Relaxed structures from a DFT study of an O vacancy near the interface of Al2O3 on In-terminated InAs(001)

They can include metastable forms and reference structures, such as a clean host or a free molecule. Learned potentials proposed many of the starting structures, and made any amorphous part.

A periodic cell (Al62As40H2In48O103, charge -2), relaxed in r2SCAN:
255
Lattice="12.2171 0 0 0 12.2171 0 -0.1269 -0.2775 28.9809" pbc="T T T"
In 2.662 0.178 0.327
In 6.314 8.744 0.525
In 11.919 9.03 0.518
In 6.17 2.958 0.621
In 8.954 6.13 0.569
In 9.233 11.825 0.619
As 1.388 4.19 1.417
As 4.436 7.304 1.61
As 1.445 10.572 1.775
As 10.733 1.335 1.865
As 4.391 1.478 1.855
As 7.405 10.602 1.98
As 7.554 4.568 2.104
As 10.619 7.42 2.095
In 0.075 5.789 3.241
In 2.996 8.948 3.193
In 2.847 3.007 3.322
In 9.162 2.91 3.358
In 9.038 9.043 3.432
In 0.01 12.065 3.432
In 5.881 12.147 3.44
In 5.903 6.047 3.462
As 1.493 7.435 4.781
As 1.475 1.419 4.929
As 7.55 1.409 4.851
As 10.702 4.409 4.875
As 4.402 4.451 4.909
As 7.499 7.535 4.941
As 4.432 10.48 4.854
As 10.619 10.561 4.901
In 9.091 5.947 6.348
In 12.147 8.947 6.345
In 6.002 2.92 6.385
In 2.976 12.052 6.413
In 9.06 12.085 6.406
In 12.134 2.891 6.466
In 2.948 6.003 6.461
In 6.007 9.064 6.46
As 4.511 1.365 7.925
As 7.543 4.449 7.897
As 10.597 7.458 7.902
As 1.421 10.519 7.89
As 10.574 1.381 7.956
As 1.432 4.438 7.966
As 4.523 7.496 7.972
As 7.542 10.584 7.969
In 9.066 8.989 9.437
In 3.008 9.076 9.434
In 12.113 12.04 9.431
In 2.97 2.889 9.45
In 9.043 2.932 9.458
In 6.036 5.934 9.497
In 12.062 5.91 9.477
In 6.032 12.113 9.52
As 1.478 7.468 10.843
As 1.405 1.375 10.964
As 7.544 1.454 11.049
As 4.509 4.365 11.008
As 7.567 7.465 11.012
As 10.598 10.523 10.957
As 4.478 10.601 11.025
As 10.554 4.386 11.06
In 2.923 5.938 12.411
In 0.022 9.002 12.361
In 2.956 -0.042 12.544
In 5.993 8.991 12.493
In 9.101 12.091 12.48
In 12.072 2.8 12.563
In 9.089 5.972 12.603
In 6.01 2.916 12.661
As 4.357 7.491 13.932
As 10.831 7.478 13.903
As 7.485 10.628 13.932
As 1.4 4.421 13.993
As 1.405 10.579 13.971
As 10.654 1.21 14.198
As 4.454 1.374 14.221
As 7.466 4.538 14.215
In 9.236 9.156 15.148
In 8.771 2.577 15.351
In 3.177 3.279 15.512
In 2.911 9.134 15.516
In -0.015 5.944 15.574
In 5.719 5.996 15.637
H 8.295 7.711 15.709
In 12.006 11.659 15.728
In 5.889 11.857 15.708
O 7.213 1.304 15.992
O 4.7 10.087 16.151
O 11.02 9.863 16.275
O 3.994 4.994 16.512
O 10.945 5.163 16.912
O 6.374 7.578 16.89
O 1.395 6.717 17.018
O 1.19 0.088 17.232
O 3.762 7.688 17.238
Al 5.14 8.764 17.239
O 2.369 2.646 17.348
O 8.286 9.84 17.254
O 8.927 2.655 17.415
O 1.745 9.639 17.505
Al 3.031 6.075 17.568
Al 7.945 8.095 17.555
O 9.734 7.749 17.673
Al 7.272 1.357 17.755
O 11.465 1.82 17.801
O 6.017 0.084 17.934
Al 0.929 1.696 17.931
O 8.169 5.35 17.883
Al 9.803 5.986 17.852
Al 10.754 9.191 17.869
Al 1.345 8.082 18.154
Al 1.862 11.163 18.389
O 8.663 0.463 18.462
Al 8.672 10.954 18.535
Al 8.221 3.771 18.571
O 5.669 9.639 18.631
Al 9.987 1.755 18.705
O 6.719 2.796 18.7
O 10.438 10.67 18.8
O 12 8.455 18.939
O 3.422 11.511 18.946
Al 2.919 3.173 18.963
O 2.608 4.917 18.978
Al 5.101 11.267 18.995
O 7.518 7.755 19.275
O 5.511 5.161 19.392
O 2.362 7.4 19.411
O 1.593 2.145 19.605
O 10.014 5.916 19.603
O 9.234 3.055 19.856
Al 6.403 6.519 19.872
O 0.787 11.547 19.877
Al 5.771 3.561 19.985
O 8.061 10.21 19.965
O 4.217 2.665 20.068
Al 6.577 9.171 20.187
Al 11.195 11.517 20.153
O 10.64 0.946 20.299
O 0.224 6.186 20.417
O 5.283 7.83 20.394
Al 1.969 5.767 20.464
O 11.56 3.392 20.554
Al 11.141 5.034 20.59
Al 11.655 7.843 20.595
Al 3.574 7.943 20.554
O 5.576 10.864 20.76
Al 9.11 6.579 21.011
Al 0.88 2.833 21.058
O 9.91 8.138 21.075
O 7.476 6.058 21.238
O 3.049 9.473 21.242
Al 1.543 -0.005 21.394
Al 10.115 2.392 21.367
O 6.646 3.591 21.498
Al 8.916 9.728 21.459
O 10.607 10.544 21.526
O 3.296 0.16 21.616
O 1.758 4.271 21.559
O 3.157 6.559 21.562
O 5.915 1.167 21.743
Al 4.232 1.73 21.668
O 7.335 8.779 21.936
Al 4.117 10.762 21.888
O 10.123 5.418 21.995
O 0.36 8.33 21.953
O 0.835 1.439 22.119
O 8.799 1.626 22.286
Al 6.615 11.832 22.272
O 0.865 10.981 22.442
O 8.26 11.155 22.356
Al 1.715 9.4 22.497
Al 7.154 2.323 22.691
Al 7.032 5.065 22.66
O 3.654 2.803 22.896
O 11.015 3.02 23.014
O 5.28 5.124 23.016
Al 4.187 6.53 23.011
Al 11.449 10.783 23.085
O 5.371 10.977 23.174
Al 6.465 8.025 23.324
Al 9.003 0.191 23.431
Al 1.715 4.577 23.364
O 0.321 5.63 23.433
O 10.877 0.232 23.505
O 8.118 3.911 23.466
Al 10.807 4.96 23.618
O 3.018 10.432 23.59
Al 12.106 1.713 23.674
O 7.226 0.603 23.811
Al 0.148 7.481 23.814
O 1.88 8.255 23.791
Al 4.681 3.726 23.939
O 7.323 6.521 23.904
O 2.992 5.621 24.082
O 6.078 2.696 24.204
O 11.561 9.397 24.159
O 1.148 3.18 24.293
O 10.63 6.742 24.262
Al 4.259 11.32 24.452
O 6.547 9.004 24.907
O 8.96 11.276 24.908
O 4.415 0.679 25.087
Al 2.635 9.21 25.093
O 0.628 0.944 25.246
Al 8.377 3.608 25.152
Al 6.442 1.261 25.312
O 10.057 4.256 25.272
Al 7.483 10.42 25.449
O 4.465 4.399 25.606
Al 7.263 6.333 25.694
O 0.518 7.625 25.684
Al 3.62 6.004 25.782
O 3.521 7.823 25.799
O 4.224 10.156 25.772
O 8.161 2.008 25.895
Al 1.351 2.493 25.898
Al 11.992 9.29 25.898
Al 10.397 6.878 25.973
O 1.437 10.215 26
Al 5.177 8.44 26.114
O 7.249 4.582 26.153
O 6.438 11.684 26.152
O 5.651 6.741 26.289
O 8.684 7.063 26.409
O 11.375 10.923 26.417
Al 0.658 11.811 26.413
Al 9.681 11.129 26.535
Al 4.091 1.336 26.688
O 5.658 2.142 26.785
O 2.754 2.328 26.838
Al 5.675 3.925 26.765
Al 10.907 4.078 26.838
O 10.681 8.421 26.828
O 8.385 9.923 26.875
O 0.189 3.184 26.99
O 11.461 5.752 26.956
O 2.389 5.702 27.058
Al 0.834 6.638 27.123
Al 5.141 10.932 27.114
Al 8.724 1.77 27.594
O 9.47 0.183 27.67
Al 9.078 8.551 27.716
O 5.554 9.325 27.673
O 4.073 -0.097 27.781
O 10.058 2.898 27.845
O 0.936 0.364 27.991
H 9.292 5.11 28.076
O 5.08 4.238 28.395
O 0.925 7.611 28.52
In 11.98 2.084 28.804
O 7.588 1.585 28.874
O 7.986 7.688 28.854
O 9.993 9.722 28.9
In 3.193 5.116 28.978

A periodic cell (Al62As40H2In48O103, charge -1, net moment 1 μB), relaxed in r2SCAN:
255
Lattice="12.2171 0 0 0 12.2171 0 -0.1269 -0.2775 28.9809" pbc="T T T"
In 3.322 5.427 0.046
In 2.678 0.212 0.333
In 6.347 8.729 0.53
In 11.964 9.069 0.543
In 8.984 6.131 0.583
In 6.181 3 0.669
In 9.266 11.812 0.654
As 1.392 4.187 1.425
As 4.454 7.325 1.631
As 1.479 10.605 1.797
As 10.748 1.338 1.889
As 4.416 1.483 1.869
As 7.423 10.598 1.993
As 7.576 4.594 2.14
As 10.66 7.428 2.088
In 3.015 8.967 3.217
In 2.859 3.008 3.331
In 0.096 5.795 3.259
In 9.174 2.918 3.381
In 9.062 9.038 3.433
In 5.907 6.054 3.493
In 0.021 12.07 3.46
In 5.908 12.15 3.453
As 1.509 7.445 4.792
As 1.488 1.428 4.943
As 7.565 1.414 4.867
As 10.716 4.421 4.885
As 4.407 4.451 4.923
As 7.518 7.543 4.949
As 4.452 10.493 4.869
As 10.632 10.556 4.913
In 6.012 2.924 6.394
In 9.103 5.954 6.357
In 12.159 8.948 6.357
In 2.99 12.061 6.422
In 9.074 12.085 6.413
In 12.147 2.901 6.473
In 2.959 6.01 6.471
In 6.024 9.071 6.467
As 4.52 1.373 7.935
As 7.553 4.454 7.9
As 10.607 7.463 7.912
As 1.433 10.525 7.893
As 10.585 1.388 7.955
As 1.441 4.449 7.972
As 4.538 7.501 7.974
As 7.553 10.591 7.976
In 9.071 8.993 9.438
In 3.017 9.077 9.429
In 12.122 12.046 9.425
In 2.977 2.9 9.451
In 9.05 2.934 9.454
In 6.047 5.938 9.496
In 12.07 5.913 9.482
In 6.04 12.116 9.521
As 1.487 7.473 10.843
As 10.599 10.536 10.949
As 1.406 1.384 10.957
As 7.552 1.457 11.044
As 4.518 4.372 11.008
As 7.573 7.469 11.013
As 4.482 10.602 11.021
As 10.559 4.386 11.057
In 0.019 9.01 12.339
In 2.933 5.944 12.406
In 9.108 -0.117 12.475
In 2.961 -0.033 12.523
In 5.995 8.995 12.485
In 12.07 2.798 12.557
In 6.014 2.914 12.649
In 9.094 5.971 12.592
As 4.365 7.495 13.937
As 10.829 7.489 13.883
As 1.389 10.602 13.943
As 7.489 10.632 13.924
As 1.416 4.408 13.977
As 10.642 1.223 14.205
As 4.469 1.355 14.208
As 7.473 4.532 14.202
In 9.217 9.137 15.134
In 8.755 2.578 15.366
In 3.184 3.247 15.489
In -0.019 5.933 15.522
In 2.91 9.171 15.464
In 5.734 5.981 15.62
H 8.26 7.704 15.703
In 11.986 11.655 15.706
In 5.904 11.844 15.704
O 7.183 1.318 16.027
O 4.688 10.089 16.176
O 10.984 9.872 16.271
O 4.011 4.96 16.495
O 10.867 5.155 16.791
O 6.345 7.559 16.908
O 1.374 6.669 17.007
O 1.172 0.078 17.223
O 3.728 7.656 17.249
Al 5.099 8.734 17.233
O 2.379 2.627 17.338
O 8.208 9.841 17.257
O 8.918 2.665 17.431
Al 3.018 6.032 17.516
O 1.75 9.632 17.478
Al 7.908 8.096 17.56
O 9.697 7.757 17.662
Al 7.245 1.35 17.786
O 11.461 1.817 17.829
Al 9.761 5.98 17.766
Al 0.928 1.688 17.919
O 8.122 5.35 17.859
Al 10.746 9.182 17.858
O 6.018 0.046 17.966
Al 1.362 8.064 18.109
Al 1.844 11.15 18.373
O 8.651 0.466 18.469
Al 8.64 10.955 18.518
Al 8.204 3.78 18.573
Al 9.97 1.763 18.712
O 6.709 2.794 18.75
O 5.577 9.572 18.674
O 10.403 10.652 18.801
O 12.01 8.447 18.898
Al 2.936 3.15 18.951
O 2.62 4.896 18.96
Al 5.066 11.233 18.991
O 3.392 11.505 18.971
O 7.485 7.747 19.302
O 2.339 7.396 19.408
O 5.5 5.157 19.492
O 10.009 5.893 19.508
O 1.608 2.126 19.595
O 9.2 3.059 19.875
Al 6.377 6.526 19.946
O 0.764 11.533 19.87
O 8.024 10.222 19.959
O 4.223 2.659 20.091
Al 5.786 3.556 20.054
Al 11.176 11.522 20.132
Al 6.555 9.173 20.196
O 10.594 0.94 20.315
Al 1.945 5.743 20.419
O 0.217 6.167 20.353
O 11.548 3.381 20.502
Al 11.128 5.023 20.526
Al 11.657 7.823 20.546
Al 3.557 7.94 20.523
O 5.284 7.829 20.552
O 5.558 10.829 20.77
Al 9.106 6.596 20.894
Al 0.853 2.81 21.024
O 9.905 8.158 20.975
O 7.486 6.099 21.284
O 3.025 9.442 21.255
Al 1.524 -0.034 21.386
Al 10.09 2.397 21.371
Al 8.953 9.751 21.413
O 3.118 6.55 21.533
O 10.623 10.541 21.514
O 3.279 0.128 21.631
Al 4.214 1.682 21.649
O 6.689 3.595 21.587
O 1.734 4.247 21.556
O 5.906 1.102 21.683
O 10.129 5.488 21.891
O 0.327 8.287 21.941
Al 4.086 10.727 21.905
O 7.383 8.811 21.958
O 0.818 1.418 22.093
Al 6.602 11.747 22.239
O 8.284 11.171 22.34
O 8.763 1.676 22.351
Al 1.673 9.35 22.491
O 0.871 10.951 22.454
Al 7.072 2.179 22.615
Al 7.095 5.109 22.711
O 3.805 2.753 22.928
O 10.965 2.987 22.954
O 5.288 5.201 23.012
Al 4.012 6.397 22.999
Al 11.443 10.776 23.084
O 5.375 10.902 23.166
Al 1.517 4.558 23.34
O 0.16 5.612 23.405
Al 6.693 8.14 23.411
Al 8.987 0.198 23.454
O 10.857 0.219 23.489
O 8.456 4.32 23.532
Al 12.072 1.704 23.646
Al 10.491 4.935 23.592
O 3.042 10.39 23.602
O 7.158 0.568 23.788
Al 0.049 7.431 23.78
O 1.874 8.201 23.781
Al 4.783 3.741 23.935
O 7.225 6.592 24.008
O 2.858 5.526 24.053
O 11.551 9.367 24.137
O 6.32 2.844 24.167
O 1.07 3.131 24.251
O 10.496 6.734 24.264
Al 4.293 11.294 24.463
O 6.553 9.078 24.93
O 8.951 11.325 24.949
O 4.484 0.684 25.025
Al 8.38 3.623 25.142
Al 2.678 9.175 25.052
O 0.636 0.9 25.209
Al 6.496 1.283 25.324
O 10.096 4.172 25.344
Al 7.494 10.477 25.52
O 4.546 4.527 25.563
O 0.451 7.545 25.644
O 3.667 7.728 25.623
Al 3.434 5.929 25.735
Al 7.319 6.356 25.819
O 4.226 10.137 25.8
O 8.195 1.996 25.875
Al 1.317 2.459 25.862
Al 12.007 9.267 25.878
Al 10.444 6.877 25.993
O 1.456 10.15 25.97
O 7.273 4.592 26.179
Al 5.233 8.438 26.214
O 6.439 11.723 26.199
O 11.402 10.917 26.377
Al 0.695 11.779 26.386
O 8.755 7.068 26.478
Al 4.101 1.379 26.611
O 5.862 6.869 26.586
Al 9.717 11.127 26.572
O 5.651 2.217 26.683
O 2.797 2.415 26.676
Al 5.686 3.996 26.796
O 10.72 8.434 26.838
Al 10.928 4.048 26.882
O 8.412 9.92 26.895
O 0.211 3.154 27.002
O 11.441 5.738 27.03
O 2.327 5.704 27.068
Al 0.783 6.64 27.149
Al 5.123 10.978 27.142
Al 8.741 1.777 27.6
O 4.047 -0.025 27.732
O 9.476 0.183 27.697
Al 9.126 8.553 27.741
O 5.536 9.397 27.737
O 0.989 0.365 27.942
O 10.087 2.875 27.903
H 9.223 5.057 28.096
O 5.049 4.237 28.409
O 0.955 7.702 28.463
O 7.536 1.633 28.811
In 11.998 2.052 28.818
O 8.052 7.724 28.913
O 10.053 9.759 28.882

A periodic cell (Al62As40H2In48O103), relaxed in r2SCAN:
255
Lattice="12.2171 0 0 0 12.2171 0 -0.1269 -0.2775 28.9809" pbc="T T T"
In 3.294 5.433 0.001
In 2.689 0.168 0.32
In 8.942 6.12 0.544
In 6.304 8.738 0.508
In 11.922 9.025 0.456
In 6.16 2.969 0.599
In 9.209 11.838 0.62
As 1.389 4.188 1.434
As 4.435 7.308 1.632
As 1.443 10.562 1.758
As 10.729 1.321 1.895
As 4.402 1.478 1.86
As 7.402 10.591 1.991
As 7.548 4.56 2.108
As 10.632 7.406 2.054
In 0.072 5.795 3.225
In 2.988 8.953 3.19
In 2.856 3.003 3.325
In 9.159 2.917 3.36
In 9.054 9.027 3.395
In 0.018 12.044 3.434
In 5.89 12.141 3.437
In 5.902 6.03 3.47
As 1.496 7.428 4.789
As 1.479 1.41 4.929
As 7.557 1.401 4.864
As 4.405 4.441 4.931
As 10.709 4.412 4.874
As 7.512 7.531 4.928
As 4.433 10.476 4.857
As 10.62 10.539 4.903
In 9.099 5.951 6.337
In 12.152 8.939 6.347
In 6.016 2.917 6.393
In 6.017 9.054 6.445
In 2.979 12.047 6.406
In 9.066 12.07 6.406
In 12.137 2.884 6.456
In 2.951 5.998 6.47
As 4.517 1.358 7.929
As 7.562 4.45 7.897
As 10.604 7.449 7.912
As 1.428 10.515 7.889
As 10.576 1.38 7.952
As 1.428 4.43 7.973
As 4.532 7.497 7.972
As 7.543 10.574 7.974
In 2.977 2.885 9.448
In 9.076 8.988 9.44
In 3.016 9.077 9.431
In 12.116 12.038 9.42
In 9.052 2.93 9.459
In 6.053 5.939 9.488
In 12.071 5.905 9.491
In 6.037 12.108 9.524
As 1.489 7.469 10.84
As 1.409 1.366 10.963
As 7.551 1.453 11.045
As 4.527 4.362 10.988
As 7.579 7.466 11.015
As 10.607 10.528 10.952
As 4.478 10.603 11.032
As 10.557 4.379 11.078
In 2.952 5.939 12.389
In 0.025 8.999 12.352
In 6.014 9.006 12.499
In 9.103 12.087 12.474
In 2.956 -0.043 12.558
In 12.097 2.803 12.569
In 9.1 5.985 12.62
In 6.01 2.909 12.654
As 4.371 7.499 13.908
As 10.833 7.502 13.904
As 7.49 10.65 13.937
As 1.436 4.423 13.97
As 1.404 10.57 13.973
As 10.65 1.218 14.188
As 4.451 1.388 14.222
As 7.461 4.534 14.203
In 9.212 9.156 15.165
In 8.777 2.592 15.376
In 3.18 3.289 15.533
In 0.007 5.945 15.531
In 2.925 9.136 15.525
In 5.719 6.008 15.633
H 8.252 7.706 15.658
In 12.008 11.675 15.73
In 5.888 11.879 15.715
O 7.204 1.327 16.003
O 4.728 10.091 16.119
O 11.001 9.902 16.27
O 4.004 5.014 16.513
O 10.897 5.124 16.769
O 6.383 7.554 16.908
O 1.387 6.712 16.996
O 3.771 7.705 17.145
O 1.183 0.079 17.227
Al 5.161 8.768 17.214
O 8.292 9.814 17.263
O 2.38 2.627 17.35
O 8.929 2.664 17.425
O 1.735 9.63 17.484
Al 3.032 6.103 17.589
O 9.745 7.734 17.609
Al 7.951 8.068 17.578
Al 7.26 1.362 17.772
O 11.459 1.789 17.802
O 8.163 5.345 17.835
Al 9.807 5.959 17.764
O 6.004 0.084 17.933
Al 0.927 1.688 17.941
Al 10.741 9.197 17.86
Al 1.325 8.074 18.136
Al 1.845 11.148 18.39
O 8.654 0.461 18.454
Al 8.662 10.952 18.534
Al 8.215 3.783 18.575
O 5.686 9.631 18.612
Al 9.98 1.753 18.717
O 6.721 2.795 18.732
O 10.425 10.667 18.804
O 11.996 8.46 18.926
O 3.414 11.482 18.93
Al 2.936 3.151 18.97
O 2.622 4.891 18.97
Al 5.092 11.249 18.989
O 2.423 7.368 19.32
O 7.543 7.726 19.301
O 5.525 5.141 19.435
O 10.048 5.902 19.505
O 1.6 2.133 19.607
O 9.215 3.052 19.863
Al 6.388 6.516 19.908
O 0.772 11.536 19.881
Al 5.8 3.552 20.049
O 8.036 10.219 19.962
O 4.233 2.655 20.087
Al 6.565 9.169 20.194
Al 11.178 11.515 20.162
O 10.611 0.944 20.315
O 0.257 6.194 20.36
O 5.269 7.834 20.374
O 11.56 3.397 20.501
Al 11.164 5.048 20.546
Al 1.977 5.723 20.456
Al 3.559 7.936 20.532
Al 11.644 7.832 20.581
O 5.543 10.82 20.758
Al 9.099 6.598 20.881
O 9.893 8.159 20.99
Al 0.856 2.817 21.052
O 7.486 6.075 21.247
O 2.997 9.44 21.247
Al 1.52 -0.035 21.412
Al 10.099 2.409 21.372
Al 8.911 9.728 21.448
O 3.136 6.557 21.536
O 10.598 10.538 21.532
O 3.277 0.119 21.613
Al 4.221 1.672 21.645
O 6.718 3.582 21.562
O 1.748 4.246 21.576
O 5.914 1.1 21.667
O 10.146 5.511 21.893
O 7.307 8.808 21.943
Al 4.079 10.711 21.904
O 0.319 8.299 21.969
O 0.825 1.422 22.117
Al 6.593 11.749 22.238
O 8.774 1.679 22.344
O 8.267 11.171 22.343
Al 1.671 9.36 22.521
O 0.845 10.954 22.466
Al 7.078 2.184 22.608
Al 7.104 5.132 22.713
O 3.808 2.722 22.936
O 10.984 2.997 22.954
O 5.304 5.158 22.968
Al 4.165 6.528 22.989
Al 11.42 10.776 23.101
O 5.35 10.942 23.166
Al 8.98 0.203 23.441
Al 1.57 4.607 23.363
O 0.18 5.625 23.417
Al 6.425 8.083 23.35
O 10.854 0.229 23.509
O 8.472 4.318 23.516
Al 10.488 4.942 23.598
O 3.016 10.411 23.603
Al 12.075 1.719 23.663
O 7.158 0.585 23.783
Al 0.044 7.436 23.803
O 1.81 8.251 23.849
Al 4.782 3.754 23.907
O 2.913 5.607 24.026
O 7.248 6.607 23.968
O 6.327 2.851 24.176
O 11.501 9.381 24.174
O 1.104 3.167 24.279
O 10.501 6.723 24.294
Al 4.264 11.328 24.455
O 6.513 9.063 24.932
O 8.93 11.319 24.925
O 4.486 0.708 25.055
Al 8.361 3.629 25.127
Al 2.663 9.205 25.092
O 0.628 0.927 25.245
Al 6.488 1.29 25.321
O 10.09 4.148 25.346
Al 7.474 10.445 25.488
O 4.517 4.508 25.552
Al 3.453 5.967 25.711
O 0.394 7.543 25.69
Al 7.325 6.394 25.757
O 3.578 7.779 25.769
O 4.199 10.18 25.796
O 8.183 2.007 25.889
Al 1.329 2.486 25.885
Al 11.986 9.283 25.899
Al 10.46 6.897 26.022
O 1.43 10.172 26.018
O 7.274 4.62 26.163
Al 5.21 8.436 26.184
O 6.45 11.723 26.193
O 11.376 10.929 26.41
Al 0.667 11.799 26.416
O 5.83 6.847 26.527
O 8.753 7.1 26.483
Al 9.687 11.159 26.532
Al 4.11 1.397 26.64
O 5.662 2.237 26.722
O 2.772 2.386 26.767
Al 5.683 4.035 26.77
Al 10.914 4.042 26.88
O 10.735 8.439 26.935
O 8.411 9.937 26.889
O 0.199 3.147 27.034
O 2.324 5.663 27.044
O 11.423 5.724 27.062
Al 5.126 10.982 27.119
Al 0.784 6.606 27.157
Al 8.73 1.782 27.597
O 9.49 0.199 27.687
Al 9.089 8.561 27.746
O 5.521 9.395 27.722
O 4.067 -0.021 27.757
O 10.07 2.885 27.93
O 0.955 0.359 28.001
H 9.15 5.034 28.064
O 5.036 4.255 28.4
O 0.975 7.586 28.54
O 7.56 1.576 28.849
In 11.955 2.049 28.818
O 8.007 7.719 28.918
O 9.984 9.741 28.958
